(101) face of alpha-cristobalite SiO<sub>2</sub> carrying 4.9 hydroxyls per square nanometre as single silanols, C atom (in C2H5OSb; bonded to 2 H, O and C) of the adsorbed product of the step O-Sb(OEt)2* + H → O-Sb(OEt)* + EtOH (earlier: Sb(OEt)3 binds at O-H and loses OEt as EtOH), coverage 0.61 per nm² by HSE06 ΔSCF on r2SCAN+rVV10 geometries (remark: not checked against measurements; the product may have lower forms; less sure, as electrons probably drifted into a level that the hole pulls down) => core-level C 1s binding-energy shift (relative to C bonded to 2 H, O and C in gaseous Sb(OEt)3) -0.37 eV
monoclinic HfO2 (P21/c), F on O's site next to Y on Hf's site, charge +1, spin 1/2, on the O site with 3 Hf at a mean 2.08 Å, about C1 symmetry, nucleus: Y with 6 O at 2.15 to 2.40 Å and 1 F at 2.23 Å, part of the defect, 2.4 Å from the atom with the most spin by DFT-HSE06 (remark: the isotropic part lacks core polarization) => isotropic ⁸⁹Y hyperfine coupling a 1.05 MHz, axial ⁸⁹Y hyperfine coupling b (A∥ = a + 2b) -1.06 MHz
reaction Ir(MeCp)(chd)* → Ir(MeCp)* + chd* on Ir(211) precovered with 7.7 NH per nm², 1.82 nm² cell, chd: 1,3-cyclohexadiene by r2SCAN+rVV10//rev-vdW-DF2 (remark: the same calculation in rev-vdW-DF2 missed its lab check on clean surfaces' barriers; an adsorbate's ring lies on the surface, and has nearly left its metal; the barrier may be far too high, as the path may not begin at the reactant's lowest pose; a lower path may have been missed; DFT didn't follow the whole path) => activation barrier from the adsorbed reactant 2.16 eV